Simulation summary

When an O atom (bonded to 4 In; 3.06 Å from the defect) at an O vacancy holding one H (charge +1; as H on metal; the missing O was bonded to 4 In; nearest metals In at 2.0 Å, In at 2.1 Å, In at 2.2 Å, In at 2.9 Å and In at 3.5 Å) in amorphous In2O3 is calculated with r2SCAN meta-GGA (remark: not checked against measurements; a learned potential made the glass; without the cell's charged background, about 0.2 eV higher per unit of positive charge; with the core hole its sign may differ), the initial-state O 1s binding-energy shift (relative to its element's mean in the defect-free film) is -0.13 eV and the initial-state O 1s binding-energy shift (relative to the same atom without the defect) is 0.05 eV.
When a complex of substitutional calcium on the aluminum site and substitutional zirconium on the aluminum site (Ca_Al–Zr_Al) in 2H-AlN (charge -1, spin 1/2, about Cs symmetry, nucleus: Al with 4 N at 1.89 to 1.90 Å, 5.29 Å from the atom with the most spin) is calculated with HSE06 hybrid DFT (remark: the isotropic part lacks core polarization), the isotropic ²⁷Al hyperfine coupling a is 7.02 MHz and the axial ²⁷Al hyperfine coupling b (A∥ = a + 2b) is 0.40 MHz.
When Sn4Ni3 (C2/m, no. 12) is calculated with r²SCAN + Boltzmann transport (remark: this method missed its lab check), the phonon-limited resistivity at 373 K (xx, along a) is 26.1 μΩ cm, the phonon-limited resistivity at 373 K (yy, along b) is 11.9 μΩ cm, the phonon-limited resistivity at 373 K (zz) is 21.7 μΩ cm, the phonon-limited resistivity at 373 K (xz) is 8.06 μΩ cm and the phonon-limited resistivity at 373 K (averaged over directions) is 16.7 μΩ cm.
We ran HSE06 hybrid DFT on a complex of substitutional carbon on the aluminum site and substitutional gallium on the aluminum site (C_Al–Ga_Al) in corundum (Al2O3) (ground-state configuration in each charge state) (remark: not checked against measurements) and found that its transition level above valence band (+3/+2) is 0.26 eV, its pressure coefficient of the transition level's height above the valence band (+3/+2) is -15 meV/GPa and its pressure coefficient of the transition level's depth below the conduction band (+3/+2) is 66 meV/GPa.
When the band of the antisymmetric Si-C stretch of CH3 bonded to Si (mixed with the rock of CH3 bonded to Si; 2 modes per cell) at the reacting site after the step Si-H* + SiMe3(NMe2) → Si-SiMe3* + HNMe2 on (111) face of silicon with one hydrogen atom chemisorbed on each outermost atom (1.2 nm² per periodic cell) is calculated with DFT (PBEsol) (remark: the product may have lower forms), the mean length of the stretching bonds is 1.877 Å.
We ran transition-state theory on RPBE//r²SCAN+rVV10 on the reaction NH3(g) → NH2* + H* (dissociative adsorption; NH2 goes to the Ga atom and H to the N atom) at two bonded surface atoms (bare Ga and bare N) on clean GaN:Mg (10-10) (one Mg on the closest like outermost-layer site not bonded to the site of interest) (in-plane supercell area 1.32 nm²) (remark: r2SCAN+rVV10 missed its lab check on barriers; the adsorbed state is at another site) and found that its log10 of the rate constant of crossing the barrier in s⁻¹ (from the adsorbed state, 700 °C) is 9.3, its log10 of the rate constant of crossing the barrier in s⁻¹ (from the adsorbed state, 900 °C) is 10.0 and its log10 of the rate constant of crossing the barrier in s⁻¹ (from the adsorbed state, 1100 °C) is 10.5.
We ran PW6B95-D3(BJ)//ωB97X-D3(BJ) on the gas-phase protolysis Ti(N(CH3)2)4 + CH3CH(CH3)OH → Ti(CH3CH(CH3)O)(N(CH3)2)3 + HN(CH3)2 (remark: the same calculation in ωB97M-V missed its lab check on transition metals' reaction enthalpies) and found that its reaction enthalpy at 298 K is -66.6 kJ/mol.
We ran RPBE on r²SCAN geometries on Ga migration by the vacancy mechanism in MoP (P-6m2) (on Mo's site, paired with a vacancy of Mo) (remark: not checked against measurements; a structure wasn't relaxed in its final electronic state; activation energies built on it missed their lab check) and found that its migration barrier (within the (001) plane) is 3.53 eV, its upper bound on the migration barrier (in all three dimensions) is 4.76 eV and its top of the highest hop in which the guest moves (above the lowest guest-vacancy pair) is 3.53 eV.
We ran DFT (PBEsol) on the band of the O-H stretch of hydrogen-bonded OH bonded to Hf (one mode per cell) at the reacting site before the step O-H* + O-Hf(OH)3* → (O)2Hf(OH)2* + H2O (earlier: HfCl4 binds at O-H and loses Cl as HCl, then H2O replaces the grafted group's Cl with OH, releasing HCl (three times)) on a-SiO2 terminated by OH at an areal density of 4.1 nm⁻² (1.5 nm² per periodic cell) (remark: not checked against measurements; one small patch, and a learned potential made the glass) and found that its infrared intensity (per cell, field normal to the surface) is 97 km/mol.
When an In atom (bonded to 5 O; to 6 O without the defect; 2.06 Å from the defect) at an O vacancy (charge +2; the missing O was bonded to 3 In; nearest metals In at 2.1 Å, In at 2.1 Å, In at 2.7 Å, Zn at 3.0 Å and In at 3.8 Å) in a-In-Zn-O (cation ratio In:Zn = 5:1) is calculated with HSE06 on r²SCAN geometries (remark: such values missed their lab check, which had only other elements; a learned potential made the glass), the quadrupole coupling C_Q of ¹¹⁵In is 250 MHz.
We ran RPBE on HfC (Fm-3m, no. 225) (pure shear stress on the (001) plane in the [110] direction) and found that its true shear stress (at 1.4% shear strain) is 2.35 GPa, its true shear stress (at 3.5% shear strain) is 5.87 GPa, its true shear stress (at 7% shear strain) is 11.5 GPa, its true shear stress (at 10.5% shear strain) is 16.8 GPa, its true shear stress (at 14% shear strain) is 21.4 GPa and its true shear stress (at 17.5% shear strain) is 25.2 GPa.
We ran r2SCAN meta-GGA on a C dangling bond (backed by three Si) near the interface of SiO2 on the polar faces of 4H-SiC (0.8 Å into the 4H-SiC from interface 2, the C face, (000-1), of 4H-SiC against SiO2, total charge +1, reaction: C-H → bare C + H in a nearby bond) (remark: one path at one site in one model; the same calculation in HSE06 missed its lab check) and found that its energy of the transition state relative to the neutral passivated site alone and a hole at the valence edge of 4H-SiC is 3.34 eV.
We ran r2SCAN meta-GGA on a complex of substitutional chlorine on the sulfur site and a hydrogen interstitial defect (Cl_S–H_i) in tungstenite (WS2) (P6_3/mmc, no. 194) (2H polytype, at the measured lattice, charge -1, Cs symmetry, local vibrational mode: the 2nd highest of 5) and found that its share of the mode's kinetic energy (on the defect's H) is 0.99 and its angle of the motion from the c axis (for the defect's H) is 20 degrees.
We ran r2SCAN meta-GGA on a Zn atom (neighbours O at 1.90, 1.93 and 1.94 Å; H at 1.62 Å; nearest metal Zn at 3.05 Å; 1.62 Å from the defect) at an O vacancy holding two H (charge 0; as two H on metals; the missing O was bonded to 2 In, 1 Ga and 1 Zn; nearest metals Zn at 2.1 Å, In at 2.2 Å, Ga at 2.3 Å, In at 2.4 Å and In at 3.3 Å) in amorphous In-Ga-Zn oxide (In:Ga:Zn = 1:2:1) (remark: not checked against measurements; a learned potential made the glass; with the core hole its sign may differ) and found that its initial-state Zn 1s binding-energy shift (relative to its element's mean in the defect-free film) is 0.12 eV and its initial-state Zn 1s binding-energy shift (relative to the same atom without the defect) is 0.27 eV.
When the reaction O2* → 2 O* on Al/Cu-terminated η2-CuAl(001) (axes b < c < a) is calculated with rev-vdW-DF2 (remark: not checked against measurements), the reaction energy (each species adsorbed separately) is -3.96 eV.
We ran optB88-vdW//rev-vdW-DF2 on the reaction HCOOH* → HCO* + OH* on Ru(10-15) precovered with 2.4 Me-amd per nm² (1.69 nm² cell, Me-amd: N,N'-dimethylacetamidinate) (remark: the same calculation in rev-vdW-DF2 missed its lab check on clean surfaces' barriers; any barrier to entering the layer is left out) and found that its energy of the transition state relative to the gas-phase reactant is -0.66 eV.